Simulation summary

crystal, case, theory, remark, reaction energy (each species adsorbed separately) [eV]
reaction Cu(acac)2* → Cu(acac)* + acac* on Al-terminated θ-CuAl2(001), acac: acetylacetonate, RPBE//rev-vdW-DF2, this method puts whole depositions too far uphill; the surface itself rearranges, -1.33